Simulation summary

With Boltzmann equation in r2SCAN, we obtain for rhombohedral K₂TaSbO₆ [R3, #146] a proportion of κL due to wave-like phonon tunnelling at 300 K (Boltzmann equation, r2SCAN) of 4.27 %, a lattice thermal conductivity anisotropy ratio κ_max/κ_min at 300 K (BTE, r2SCAN) of 2.81, a κ_lat along the lowest-conductivity axis (T = 300 K, r²SCAN) of 2.10 W/(m·K), an average frequency-normalised phonon linewidth at 300 K (Boltzmann transport, r2SCAN) of 2.03 % and a lattice thermal conductivity (κxx + κyy + κzz)/3 at 300 K (r2SCAN, BTE) of 4.70 W/(m·K).
Calculations on tetragonal AgCuZnGaSe₄ [I4̄, #82] with r2SCAN+rVV10 yield a lowest plasma energy ħω_p over all polarisations of 2.20 eV, a second-largest principal plasma energy ħω_p as a fraction of the largest of 1, a total solar absorptance of a smooth, flat surface of 72 %, a daylight transmittance at a film thickness of 10 nm of 84 %, a negative of the ratio of the real to the imaginary part of the permittivity at 1064 nm of 0.41 and a reflectivity at 1064 nm of 42 %.
Calculations on the (210) surface of cubic perovskite BaNbO3 [Pm-3m] with r²SCAN yield an E_surf of 1.46 J/m2.
With the bands' velocities (r2SCAN, with PBEsol's spin-orbit correction), we obtain for tetragonal Ac₂Cd₃Al₅ [P4̄m2, #115] (spin-orbit: if heavy) a plasma energy ħω_p (r2SCAN) of 3.60 eV.
Calculations on orthorhombic CuSi₂O₅ [Pnnm, #58] with r²SCAN yield a formation energy per atom of -2.41 eV/atom.
Calculations on tetragonal HgInAlSiAs₄ [I4̄, #82] (temperature: 300, grain: 50) with Boltzmann equation in PET-MAD, on a structure that the potential relaxed and DFT didn't yield a κC/(κP + κC) at 300 K (phonon BTE, ML potential) of 1.34 %, a MLIP-BTE ratio of four-phonon to total scattering for heat-conducting modes at T = 300 K of 14.1 %, a Λ50 at 300 K (phonon BTE, MLIP) of 165.6 nm, a MLIP lattice thermal conductivity in the a direction at 300 K from the phonon BTE of 6.01 W/(m·K), a lattice thermal conductivity along the b axis at 300 K from the Boltzmann transport equation with a machine-learning potential of 6.01 W/(m·K) and a c-axis phonon thermal conductivity κph at T = 300 K (Boltzmann transport equation, MLFF) of 5.49 W/(m·K).
With r2SCAN+rVV10, we obtain for tetragonal Ta₂NbN₄ [I4/mmm, #139] a B0 of 321 GPa.
Calculations on monoclinic MgMn₄Be₁₀As₁₀ [C2/m, #12] with MS2 yield a crystal density of 4.70 g cm⁻³.